Relaxed structures from a DFT study of these cases:
- C on O's site with added H near the interface of amorphous HfO2 on amorphous InGa3Zn2O8
- C on O's site near the interface of amorphous HfO2 on amorphous InGa3Zn2O8

They can include metastable forms and reference structures, such as a clean host or a free molecule. Learned potentials proposed many of the starting structures, and made any amorphous part.

A periodic cell (CGa30Hf40In10O159Zn20), relaxed in r2SCAN:
260
Lattice="11 0 0 0 11 0 0 0 25.96" pbc="T T T"
Ga 0.899 4.84 0.183
O 0.65 1.303 0.411
Ga 1.851 9.317 0.581
O 4.549 5.713 0.706
O 0.637 7.949 0.743
O 4.341 10.97 0.682
O 10.272 5.812 0.931
O 3.513 8.44 0.925
Zn 4.786 1.886 0.997
In 9.765 2.418 1.137
O 7.666 9.939 1.323
Zn 7.287 0.841 1.723
O 1.855 5.481 1.682
O 7.231 5.855 1.67
Zn 7.107 7.951 1.831
In 9.768 9.818 1.871
O 1.027 10.31 1.949
O 6.236 2.615 2.143
Zn 5.75 4.572 2.066
Ga 4.543 9.771 2.133
Ga 1.425 1.263 2.158
O 3.178 2.01 2.188
Ga 0.527 6.755 2.258
O 9.087 7.792 2.344
O 0.601 3.002 2.422
O 9.337 0.84 2.512
Ga 8.914 5.573 2.544
In 3.493 6.76 2.48
O 8.897 3.694 2.584
Zn 2.666 3.828 2.708
O 5.268 8.07 2.888
O 5.797 0.059 3.03
O 1.726 7.839 3.147
O 4.28 4.912 3.367
O 10.608 5.776 3.55
O 3.349 10.17 3.477
Zn 4.084 1.011 3.737
Zn 7.543 2.85 3.66
Ga 1.515 9.639 3.758
Ga 0.21 4.062 3.92
O 10.326 9.641 4.025
O 1.2 0.74 4.072
O 8.171 6.055 4.272
In 10.114 0.812 4.544
In 9.093 7.936 4.519
Ga 6.782 10.662 4.519
O 1.948 4.288 4.56
O 7.138 8.891 4.705
Ga 5.482 7.875 4.757
O 3.522 6.907 4.894
O 8.051 1 4.974
O 10.298 2.987 5.095
O 6.606 3.579 5.118
Ga 3.521 5.05 5.177
O 3.721 2.004 5.281
Ga 7.265 5.19 5.589
O 1.652 9.287 5.61
O 5.953 6.447 5.777
O 5.907 0.264 6.016
In 1.94 1.259 6.026
Zn 5.105 2.894 6.245
Ga 2.806 8.015 6.175
O 4.619 8.702 6.37
O 9.795 7.884 6.471
O 10.87 0.343 6.56
Zn 0.039 9.33 6.692
Ga 7.508 1.126 6.822
Ga 10.501 3.434 6.873
O 4.099 4.537 6.859
Ga 4.789 10.386 7.16
O 8.05 5.18 7.275
O 3.067 0.019 7.382
O 1.111 2.649 7.355
O 10.625 5.165 7.411
Zn 5.751 7.25 7.479
O 6.389 2.346 7.628
O 9.158 2.341 7.634
Ga 9.18 6.631 7.681
O 2.072 7.44 7.756
O 8.392 10.783 7.819
Ga 10.013 0.656 8.245
O 7.496 7.675 8.263
Zn 0.986 5.894 8.444
O 5.859 10.443 8.634
O 0.39 9.886 8.679
In 7.761 3.645 8.773
Ga 4.287 4.719 8.793
O 4.61 6.73 8.929
Ga 7.485 9.442 8.886
Ga 2.226 10.348 8.888
Zn 1.945 2.656 9.006
O 3.902 2.903 9.183
Zn 5.564 1.577 9.264
O 10.232 6.966 9.288
O 6.081 4.721 9.474
Ga 2.918 7.434 9.479
O 3.525 9.22 9.536
O 2.505 5.498 9.684
O 2.047 0.78 9.969
Ga 10.724 8.751 10.046
O 9.999 1.106 10.089
O 7.221 2.161 10.217
O 8.951 9.427 10.179
In 6.352 6.629 10.3
O 8.936 4.241 10.521
O 6.409 8.823 10.52
O 1.39 7.93 10.59
Ga 4.861 9.891 10.733
O 4.906 0.703 10.834
O 1.438 3.133 10.801
Ga 9.641 5.966 10.82
Ga 8.339 0.943 11.011
Zn 0.621 0.443 11.157
In 3.419 2.04 11.265
O 8.191 6.944 11.276
Ga 2.114 4.811 11.524
O 0.155 5.227 11.56
Ga 7.925 8.88 11.726
In 10.44 3.093 11.777
O 3.827 4.035 11.832
Zn 7.444 3.56 11.918
O 0.108 9.676 11.885
O 5.16 6.596 12.006
O 7.622 10.728 12.192
O 4.359 9.29 12.39
O 8.531 2.002 12.537
Ga 1.121 8.062 12.472
O 0.146 1.375 12.805
Ga 5.068 4.974 12.799
O 2.146 6.381 12.848
O 2.882 0.97 12.969
O 10.493 7.289 13.036
Zn 5.628 8.06 13.216
O 1.483 3.782 13.361
O 7.501 8.479 13.464
Zn 10.451 10.554 13.486
O 9.841 4.054 13.606
C 6.755 4.367 13.639
Hf 0.256 5.49 13.715
Zn 3.337 10.195 13.65
O 7.46 5.581 14.03
Hf 7.496 0.84 14.082
Hf 1.655 1.986 14.146
O 1.921 8.643 14.122
Zn 8.664 7.242 14.227
O 4.135 5.24 14.539
O 5.765 1.915 14.777
Hf 3.076 6.968 14.777
O 9.051 10.784 14.78
O 4.88 7.932 15.015
O 0.657 0.069 15.052
Hf 8.548 4.248 15.173
O 9.817 5.988 15.224
O 6.207 10.536 15.242
O 8.525 2.174 15.33
O 3.336 2.423 15.403
Hf 5.203 3.774 15.393
O 1.457 5.781 15.397
O 3.209 10.525 15.555
O 0.681 2.457 15.967
Hf 10.079 1.099 16.114
Hf 4.707 0.694 16.181
Hf 1.402 9.533 16.246
O 7.784 7.636 16.356
Hf 6.154 8.857 16.37
O 6.829 4.563 16.479
O 2.685 7.851 16.615
O 10.862 7.985 16.685
Hf 0.088 5.947 16.864
O 9.801 4.316 17.021
Hf 2.307 2.958 17.179
O 4.317 3.866 17.272
O 10.358 10.434 17.325
O 6.073 1.358 17.621
O 5.389 7.383 17.73
Hf 9.15 8.592 17.698
O 4.934 9.926 17.707
O 3.558 1.508 17.862
O 1.552 4.676 17.936
Hf 6.791 6.011 17.887
O 7.569 9.842 17.851
O 9.582 1.757 17.979
O 2.142 10.057 17.989
Hf 3.544 8.253 18.424
O 1.197 1.992 18.657
Hf 5.289 2.875 18.826
Hf 10.418 3.478 18.833
O 8.35 6.927 18.773
O 10.748 5.91 18.913
Hf 6.498 0.067 19.239
O 1.637 7.717 19.186
Hf 10.082 0.235 19.288
O 5.989 4.87 19.266
Hf 2.73 0.485 19.416
O 3.681 6.371 19.497
O 10.098 8.966 19.463
O 6.978 2.189 19.847
O 8.849 4.343 19.838
Hf 1.688 5.753 19.844
O 4.728 0.995 20.03
O 3.419 9.537 20.122
O 8.333 10.896 20.229
O 0.83 10.885 20.279
O 4.164 3.439 20.408
Hf 9.445 6.239 20.443
O 9.969 1.996 20.471
O 0.677 3.996 20.457
Hf 0.87 8.858 20.641
O 6.194 9.71 20.893
Hf 4.65 5.337 21.065
O 2.45 1.615 21.203
Hf 7.784 3.275 21.321
O 0.292 6.843 21.294
O 8.224 7.593 21.381
Hf 0.62 2.258 21.558
O 2.611 5.641 21.68
O 6.588 4.877 21.802
Hf 8.118 9.569 21.823
O 5.297 7.157 21.921
Hf 4.442 9.078 21.879
Hf 4.292 2.037 22.035
O 10.274 9.503 21.98
O 2.312 8.462 22.146
O 9.02 5.264 22.247
O 6.301 2.179 22.517
O 4.316 10.981 22.555
O 4.231 4 22.868
Hf 7.185 6.58 22.859
O 8.764 2.692 23.027
Hf 1.664 6.771 23.071
O 0.502 3.42 23.181
O 0.467 0.892 23.264
O 7.158 8.636 23.452
O 8.657 10.689 23.528
Hf 10.659 10.148 23.806
Hf 9.669 4.323 23.924
O 0.331 8.2 23.961
O 4.32 8.91 24.032
O 3.212 1.708 24.056
Hf 7.155 2.148 24.427
O 5.828 5.929 24.418
O 3.137 6.353 24.381
O 0.336 5.765 24.48
O 8.597 6.418 24.515
Hf 3.952 10.849 24.587
O 6.107 0.271 24.708
Hf 1.302 2.152 24.695
Hf 4.168 4.447 24.776
O 1.963 10.274 24.99
O 8.036 3.891 25.093
Hf 7.489 9.884 25.155
O 5.439 2.973 25.389
Hf 10.21 7.323 25.384
Hf 4.662 7.426 25.365
O 2.357 3.814 25.477
O 9.597 9.349 25.548
O 10.704 3.471 25.566
Zn 7.253 5.508 25.765
O 8.258 1.253 25.922
O 6.379 8.261 25.949

A periodic cell (CGa30Hf40In10O159Zn20, charge -1, net moment 1 μB), relaxed in r2SCAN:
260
Lattice="11 0 0 0 11 0 0 0 25.96" pbc="T T T"
O 6.331 8.381 0
Ga 0.882 4.852 0.209
O 0.654 1.332 0.359
Ga 1.845 9.343 0.548
O 4.293 10.982 0.641
O 4.533 5.747 0.698
O 0.628 7.984 0.767
O 10.291 5.822 0.945
O 3.488 8.458 0.9
Zn 4.791 1.88 1.004
In 9.753 2.442 1.104
O 7.711 9.959 1.327
Zn 7.311 0.855 1.733
O 1.858 5.495 1.69
O 7.198 5.862 1.713
Zn 7.106 7.969 1.808
In 9.798 9.823 1.849
O 1.04 10.348 1.907
Ga 1.416 1.286 2.127
O 6.266 2.597 2.123
Ga 4.529 9.764 2.087
O 3.172 2.015 2.162
Zn 5.782 4.542 2.152
Ga 0.531 6.765 2.276
O 9.083 7.776 2.306
O 0.601 3.031 2.378
O 9.357 0.864 2.471
Ga 8.913 5.591 2.542
In 3.494 6.75 2.481
O 8.908 3.711 2.567
Zn 2.654 3.822 2.705
O 5.259 8.06 2.852
O 5.78 0.043 2.965
O 1.726 7.86 3.143
O 4.272 4.868 3.356
O 3.354 10.154 3.449
O 10.611 5.781 3.562
Zn 4.057 0.988 3.709
Zn 7.605 2.792 3.657
Ga 1.514 9.669 3.723
Ga 0.192 4.053 3.913
O 1.211 0.747 4.041
O 10.338 9.633 3.977
O 8.175 6.052 4.275
Ga 6.774 10.639 4.447
In 10.124 0.784 4.523
In 9.104 7.932 4.492
O 1.932 4.249 4.565
Ga 5.509 7.859 4.712
O 7.147 8.872 4.652
O 3.484 6.843 4.839
O 8.044 0.976 4.92
O 6.589 3.567 5.041
O 10.308 2.927 5.064
O 3.705 1.981 5.248
Ga 3.517 4.999 5.169
Ga 7.238 5.166 5.551
O 1.646 9.312 5.569
O 5.91 6.411 5.731
O 5.893 0.215 5.949
In 1.932 1.262 6.038
Ga 2.778 8.002 6.062
Zn 5.119 2.85 6.162
O 4.592 8.648 6.302
O 10.873 0.317 6.542
O 9.754 7.881 6.46
Zn 0.051 9.29 6.676
Ga 7.51 1.045 6.776
O 4.117 4.474 6.848
Ga 10.525 3.33 6.858
Ga 4.755 10.334 7.071
O 10.516 5.123 7.179
O 7.941 5.144 7.271
O 3.066 0.004 7.386
O 1.146 2.634 7.42
Zn 5.636 7.176 7.446
O 6.361 2.271 7.551
O 9.152 2.263 7.599
Ga 9.112 6.582 7.609
O 2.029 7.427 7.636
O 8.385 10.7 7.776
Zn 0.944 5.845 8.07
Ga 10.012 0.569 8.231
O 7.408 7.585 8.239
O 5.835 10.308 8.537
O 0.388 9.809 8.639
In 7.737 3.552 8.682
Ga 4.253 4.608 8.774
Ga 7.464 9.362 8.832
O 4.537 6.596 8.935
Ga 2.213 10.327 8.895
Zn 5.54 1.38 9.123
Zn 1.941 2.459 9.164
O 10.183 6.87 9.196
O 3.896 2.828 9.281
O 2.292 5.434 9.417
Ga 2.805 7.347 9.385
O 6.059 4.581 9.544
O 3.474 9.105 9.479
O 2.064 0.699 10.035
O 7.251 1.944 10.024
Ga 10.71 8.683 9.996
O 10.016 0.933 10.071
O 8.921 9.317 10.138
In 6.364 6.553 10.217
O 8.813 4.155 10.518
O 6.393 8.742 10.506
O 0.877 3.172 10.637
O 1.336 7.85 10.588
O 4.942 0.532 10.721
Ga 9.558 5.853 10.674
Ga 4.806 9.748 10.667
Ga 8.38 0.839 10.93
Ga 1.708 4.767 11.114
Zn 0.648 0.507 11.231
O 8.186 6.861 11.256
In 4.071 2.217 11.502
Zn 7.184 3.393 11.583
O 3.381 4.284 11.592
O 0.034 5.429 11.68
Ga 7.921 8.759 11.696
O 0.075 9.635 11.853
In 10.287 3.092 12.033
O 5.292 6.494 11.997
O 7.701 10.654 12.182
O 4.334 9.215 12.361
O 8.475 2.008 12.452
Ga 1.104 8.11 12.501
Ga 4.715 4.932 12.648
C 5.643 3.182 12.806
O 2.95 1.066 12.854
O 2.062 6.505 12.939
O 0.115 1.269 12.964
Zn 5.635 7.997 13.164
O 1.25 3.727 13.434
O 10.554 7.463 13.438
O 7.519 8.317 13.44
Zn 10.29 10.406 13.443
Zn 3.38 10.281 13.546
O 9.607 4.284 13.685
Hf 0.243 5.543 13.824
Hf 7.451 0.837 13.931
Hf 1.739 1.974 14.109
O 6.01 2.432 14.06
O 2.016 8.771 14.137
O 4.237 5.414 14.442
Zn 8.947 7.581 14.514
Hf 3.071 7.045 14.696
O 8.796 10.688 14.763
O 4.848 8.089 14.95
O 0.211 10.56 15.134
Hf 5.141 3.868 15.244
O 5.972 10.835 15.229
O 8.525 2.167 15.275
O 1.609 5.738 15.361
O 2.912 10.927 15.355
O 3.314 2.755 15.512
O 6.953 4.931 15.512
Hf 8.797 4.191 15.593
O 9.976 5.928 15.574
O 0.683 1.927 15.865
Hf 9.917 0.874 16.089
O 7.964 7.906 16.162
Hf 1.444 9.477 16.173
Hf 6.181 8.85 16.29
Hf 4.47 0.524 16.465
O 2.633 7.747 16.623
O 10.889 8.097 16.788
O 10.939 4.043 16.969
Hf 0.527 6.15 17.006
Hf 1.83 2.997 17.206
O 5.228 4.055 17.21
O 5.482 7.318 17.542
O 4.696 9.821 17.479
O 8.388 4.365 17.597
O 9.977 10.428 17.562
O 5.972 1.269 17.676
Hf 6.763 5.644 17.811
Hf 9.05 8.542 17.81
O 3.451 1.828 17.945
O 9.496 1.87 17.882
O 2.119 10.245 17.866
O 2.107 4.864 17.999
O 7.319 9.707 17.954
Hf 3.624 8.106 18.417
O 0.998 1.851 18.687
O 8.155 6.873 18.7
Hf 10.01 3.683 18.809
Hf 5.263 2.86 18.874
O 10.705 5.796 18.867
O 1.653 7.616 19.069
Hf 6.55 0.091 19.342
Hf 10.147 0.518 19.258
Hf 2.67 0.51 19.415
O 6.066 4.808 19.463
O 3.824 6.452 19.611
O 10.068 8.431 19.59
O 6.969 2.152 19.841
Hf 1.753 5.685 19.894
O 4.675 0.974 20.021
O 3.455 9.485 20.008
O 8.784 4.543 20.157
O 0.802 10.772 20.206
O 8.448 10.856 20.16
O 0.678 3.986 20.311
Hf 9.419 6.479 20.429
O 9.826 2.154 20.489
O 4.162 3.463 20.463
Hf 0.852 8.768 20.585
O 6.214 9.826 20.974
O 2.358 1.658 21.171
Hf 4.729 5.353 21.179
Hf 7.676 3.303 21.343
O 0.363 6.784 21.29
O 8.075 7.695 21.344
Hf 0.549 2.397 21.528
O 2.653 5.62 21.713
Hf 4.406 9.077 21.851
Hf 8.155 9.637 21.855
O 6.62 4.91 21.995
O 5.316 7.211 21.982
O 10.295 9.481 21.975
Hf 4.214 2.053 22.056
O 2.312 8.448 22.084
O 9.099 5.628 22.407
O 6.238 2.166 22.509
O 4.218 10.985 22.512
O 4.238 4.014 22.918
Hf 7.253 6.668 22.948
O 8.711 2.828 23.005
O 0.471 3.532 23.137
Hf 1.652 6.772 23.08
O 0.432 0.969 23.223
O 7.265 8.699 23.519
O 8.711 10.773 23.516
Hf 10.713 10.179 23.791
Hf 9.634 4.433 23.941
O 3.179 1.726 24.026
O 0.346 8.209 23.955
O 4.305 8.933 23.998
Hf 7.112 2.195 24.427
O 3.132 6.385 24.38
O 0.334 5.801 24.51
O 5.828 5.982 24.452
Hf 3.927 10.863 24.557
O 6.078 0.3 24.663
Hf 1.271 2.206 24.658
O 8.551 6.471 24.689
Hf 4.159 4.499 24.826
O 1.917 10.274 24.928
O 8.033 3.906 25.134
Hf 7.522 9.983 25.176
O 5.424 2.995 25.393
Hf 10.221 7.366 25.409
Hf 4.664 7.471 25.364
O 10.687 3.499 25.533
O 2.341 3.842 25.466
O 9.64 9.41 25.523
Zn 7.198 5.488 25.823
O 8.222 1.236 25.87

A periodic cell (CGa30Hf40In10O159Zn20, charge -2), relaxed in r2SCAN:
260
Lattice="11 0 0 0 11 0 0 0 25.96" pbc="T T T"
O 6.314 8.37 0.008
Ga 0.876 4.83 0.193
O 0.65 1.323 0.377
Ga 1.826 9.328 0.557
O 4.527 5.738 0.724
O 4.287 10.987 0.652
O 0.595 7.984 0.78
O 3.476 8.456 0.9
Zn 4.773 1.885 0.999
O 10.277 5.805 0.952
In 9.736 2.44 1.097
O 7.695 9.963 1.332
Zn 7.287 0.862 1.709
O 1.847 5.497 1.67
O 7.201 5.859 1.7
Zn 7.099 7.966 1.799
In 9.787 9.829 1.838
O 1.035 10.344 1.924
Ga 1.408 1.291 2.136
O 6.246 2.62 2.119
Zn 5.745 4.569 2.106
Ga 4.525 9.782 2.087
O 3.165 2.025 2.178
Ga 0.52 6.759 2.268
O 9.072 7.788 2.306
O 0.59 3.034 2.386
O 9.352 0.869 2.472
Ga 8.91 5.589 2.534
In 3.48 6.78 2.451
O 8.899 3.705 2.576
Zn 2.644 3.841 2.687
O 5.255 8.093 2.84
O 5.769 0.08 2.973
O 1.713 7.862 3.133
O 4.252 4.918 3.338
O 3.352 10.164 3.459
O 10.603 5.786 3.558
Zn 4.035 1.003 3.739
Zn 7.557 2.837 3.655
Ga 1.51 9.671 3.731
Ga 0.187 4.066 3.911
O 10.305 9.662 3.974
O 1.205 0.763 4.053
O 8.177 6.07 4.255
In 10.113 0.82 4.521
O 1.927 4.303 4.537
In 9.068 7.962 4.476
Ga 6.764 10.688 4.455
O 7.125 8.922 4.636
Ga 5.458 7.922 4.706
O 3.508 6.942 4.824
O 8.03 1.029 4.912
O 6.54 3.631 5.022
O 10.325 2.964 5.092
Ga 3.496 5.09 5.12
O 3.686 2.015 5.267
Ga 7.226 5.212 5.54
O 1.616 9.298 5.564
O 5.954 6.506 5.715
O 5.879 0.263 5.949
In 1.906 1.328 6.067
Ga 2.776 8.034 6.114
Zn 5.057 2.95 6.202
O 4.583 8.72 6.309
O 9.754 7.906 6.42
O 10.856 0.352 6.522
Zn 0.03 9.322 6.676
Ga 7.487 1.106 6.778
O 4.128 4.638 6.766
Ga 10.531 3.392 6.893
Ga 4.744 10.405 7.099
O 7.986 5.192 7.23
O 10.566 5.172 7.278
O 3.026 0.01 7.355
Zn 5.678 7.256 7.426
O 6.368 2.358 7.513
O 1.115 2.646 7.464
O 9.133 2.322 7.589
Ga 9.137 6.634 7.605
O 2.017 7.445 7.67
O 8.382 10.753 7.729
Ga 10.003 0.632 8.218
O 7.439 7.676 8.202
Zn 0.934 5.855 8.315
O 5.831 10.429 8.548
O 0.338 9.854 8.616
In 7.714 3.622 8.679
Ga 4.236 4.75 8.721
Ga 7.444 9.449 8.814
O 3.888 2.96 8.939
O 4.54 6.725 8.878
Ga 2.176 10.383 8.889
Zn 5.397 1.655 9.121
Zn 2.028 2.579 9.242
O 10.178 6.968 9.198
O 6.049 4.723 9.425
Ga 2.82 7.438 9.415
O 3.464 9.202 9.493
O 2.375 5.546 9.584
O 1.914 0.771 9.954
O 9.939 1.012 10.043
O 7.158 2.064 10.05
Ga 10.667 8.775 10.016
O 8.876 9.443 10.142
In 6.342 6.651 10.198
O 6.356 8.829 10.446
O 8.807 4.244 10.466
O 4.67 0.688 10.586
O 0.899 3.36 10.584
O 1.323 7.962 10.571
Ga 9.533 5.947 10.683
Ga 4.818 9.893 10.652
Ga 8.296 0.92 10.927
Zn 0.571 0.544 11.192
O 8.154 6.972 11.198
Ga 1.838 4.814 11.37
O 3.538 4.098 11.605
Zn 7.339 3.526 11.656
O 10.973 5.51 11.682
Ga 7.838 8.932 11.68
O 0.021 9.67 11.838
O 5.212 6.592 11.942
In 4.473 2.16 11.964
In 10.341 3.16 11.966
O 7.42 10.813 12.124
O 8.601 2.031 12.418
O 4.432 9.377 12.37
Ga 4.925 4.916 12.542
Ga 1.107 8.125 12.471
O 2.059 6.435 12.8
O 0.193 1.312 12.929
O 3.034 1.106 13.02
C 6.003 3.327 13.036
O 1.227 3.841 13.25
Zn 5.633 8.065 13.175
O 7.531 8.364 13.377
Zn 10.287 10.521 13.415
O 10.579 7.527 13.463
Zn 3.384 10.266 13.625
O 9.574 4.309 13.673
Hf 0.153 5.594 13.815
Hf 7.304 1.133 13.97
Hf 1.743 2.14 14.075
O 2.083 8.697 14.052
O 4.223 5.284 14.303
Zn 8.967 7.739 14.475
Hf 3.103 6.908 14.62
O 8.762 10.898 14.567
O 4.864 7.897 14.949
O 5.631 1.799 15.127
Hf 5.19 3.771 15.206
O 0.155 10.439 15.158
O 8.484 2.256 15.293
O 1.585 5.7 15.291
O 6.092 10.416 15.268
O 3.098 2.966 15.478
O 2.996 10.796 15.475
Hf 8.766 4.261 15.593
O 6.92 4.987 15.604
O 10.004 5.922 15.605
O 0.65 1.895 15.772
Hf 9.887 0.849 16.031
O 8.023 7.899 16.124
Hf 1.499 9.412 16.139
Hf 4.704 0.468 16.345
Hf 6.167 8.696 16.342
O 2.633 7.629 16.58
O 10.932 8.057 16.812
O 10.996 4.012 16.977
Hf 0.614 6.136 17.014
Hf 1.85 2.959 17.162
O 5.296 3.926 17.236
O 4.725 9.682 17.538
O 9.86 10.392 17.511
O 8.417 4.303 17.608
O 5.442 7.127 17.584
O 6.017 1.1 17.776
O 9.518 1.835 17.843
Hf 6.73 5.514 17.844
Hf 9.065 8.458 17.805
O 3.48 1.743 17.875
O 2.056 10.053 17.922
O 2.162 4.815 17.994
O 7.308 9.53 18.05
Hf 3.632 8.033 18.383
O 1.015 1.72 18.63
O 8.169 6.783 18.695
Hf 10.028 3.63 18.779
Hf 5.251 2.729 18.877
O 10.732 5.734 18.865
O 1.663 7.502 19.038
Hf 10.148 0.453 19.204
Hf 2.653 0.44 19.338
Hf 6.546 10.947 19.369
O 6.104 4.658 19.537
O 10.101 8.376 19.587
O 3.834 6.381 19.652
O 6.952 2.045 19.88
Hf 1.776 5.596 19.894
O 4.634 0.889 20.042
O 3.398 9.383 20.035
O 8.827 4.482 20.183
O 0.779 10.719 20.208
O 8.459 10.779 20.167
O 0.711 3.889 20.288
O 9.837 2.078 20.448
Hf 9.435 6.435 20.407
O 4.128 3.398 20.453
Hf 0.908 8.714 20.529
O 6.202 9.747 21.034
O 2.338 1.567 21.151
Hf 4.726 5.282 21.182
Hf 7.635 3.272 21.297
O 0.382 6.735 21.281
O 8.075 7.65 21.337
Hf 0.538 2.31 21.502
O 2.647 5.555 21.737
Hf 4.387 9.015 21.849
Hf 8.178 9.587 21.854
Hf 4.188 1.975 22.018
O 6.616 4.872 22.036
O 5.304 7.155 22.005
O 10.304 9.421 21.982
O 2.294 8.402 22.114
O 9.113 5.618 22.418
O 6.205 2.125 22.52
O 4.198 10.928 22.524
O 4.222 3.952 22.916
Hf 7.251 6.637 22.937
O 8.684 2.795 22.969
O 0.453 3.468 23.122
Hf 1.638 6.728 23.063
O 0.43 0.921 23.234
O 7.273 8.661 23.533
O 8.713 10.737 23.523
Hf 10.711 10.133 23.779
Hf 9.635 4.378 23.898
O 3.163 1.684 24.03
O 0.344 8.169 23.976
O 4.293 8.897 24.01
Hf 7.095 2.176 24.402
O 3.12 6.347 24.393
O 0.322 5.763 24.512
O 5.814 5.947 24.47
Hf 3.922 10.83 24.555
O 6.074 0.275 24.673
Hf 1.262 2.171 24.652
O 8.531 6.463 24.696
Hf 4.145 4.471 24.794
O 1.912 10.254 24.944
O 8.033 3.878 25.112
Hf 7.518 9.953 25.166
O 5.417 2.98 25.398
Hf 10.205 7.333 25.405
Hf 4.658 7.439 25.357
O 10.679 3.478 25.53
O 2.335 3.808 25.47
O 9.631 9.387 25.54
Zn 7.208 5.456 25.812
O 8.212 1.237 25.878
